First-principles data

Crystal & Symmetry & Functional & B$_0$ [GPa] \\
\hline
tetragonal CsNaMg$_2$P$_2$ & P4mm & PET-OMat-S (machine-learned potential) & 21 \\
orthorhombic Y$_2$Ni$_4$SnSi$_3$ & Amm2 & PET-OMat-S (machine-learned potential) & 123 \\